Calculations on WMoS2Se2 (space group P-6m2) (+1% uniaxial strain along [1-100]) with PBE+D3(BJ) yield a lowest optical phonon at the zone centre (negative if imaginary) of 28.98 cm⁻¹.